DFT results

Zn₂Ir₂Sr (I4/mmm, No. 139) by r²SCAN → Ir 5d orbital occupancy per atom 8.5, occupied Ir 5d band center relative to the Fermi level -2.31 eV, Zn 3d orbital occupancy per atom 10, occupied Zn 3d band center relative to the Fermi level -6.87 eV
TlMgSbI6 (P312) by r2SCAN+rVV10 → enthalpy of formation -0.7 eV per atom
ErBaF₅ (C2/c, No. 15) by r2SCAN shifted to the HSE06 gap (remark: 4f levels left out) → lowest photon energy with direct absorption coefficient α_dir ≥ 1 μm⁻¹ 9.74 eV, calculated offset of the absorption onset above the band gap 0.12 eV, lowest photon energy with direct absorption coefficient α_dir ≥ 10 μm⁻¹ 10.15 eV, linear absorption coefficient (direct transitions, 589 nm) 0.00 per μm, ideal solar cell efficiency for a 0.5 μm thick absorber with direct absorption only 0.0 %
InFe₄Hf₅ (P4/mmm, No. 123) by r²SCAN → mean atoms-in-molecules (AIM) charge on Hf 1.19 e, mean atoms-in-molecules (AIM) charge on Fe -1.28 e, mean atoms-in-molecules (AIM) charge on In -0.86 e
Ca2BiZnO5 (Cmc21) by r²SCAN → me*[001] 1.1 m₀, electron effective mass along [100] 1.2 m₀, electron effective mass along b 3.7 m₀
Al₆InZn₁₂ (R-3m, No. 166) by r²SCAN → V/N 17 Å^3/atom
Zn₁₅Cu₂Ca₂ (R-3m, No. 166) by r²SCAN → absorptive part of the interband relative permittivity at 3 eV 13, absorptive part of the interband relative permittivity at 5 eV 4.7
HfAgKCl₆ (P-31c, No. 163) by r2SCAN+rVV10 → centre of gravity of the occupied Cl 3p states with respect to the top of the valence band -2.58 eV
Ag₅YSr₂S₆ (C2/m, No. 12) by r²SCAN → elastic modulus c44 8.6 GPa, elastic modulus c55 26.1 GPa, elastic modulus c66 25.8 GPa, elastic modulus c15 7.8 GPa, elastic modulus c25 -2.9 GPa, elastic modulus c35 7.2 GPa
Gd₂Ge₂O₇ (P-1, No. 2) by r²SCAN → K0 119 GPa
β-CuSe by r²SCAN → small-sphere absorption in water over the 400–700 nm range 18 μm²/μm³, small-sphere absorption in water over the 700–1350 nm range 17 μm²/μm³
Ca2CrN3 (P-1) by r²SCAN → elastic modulus c44 74.5 GPa, elastic modulus c55 45.6 GPa, elastic modulus c66 48.6 GPa, elastic modulus c14 0.3 GPa, elastic modulus c15 -8.8 GPa, elastic modulus c16 -13.9 GPa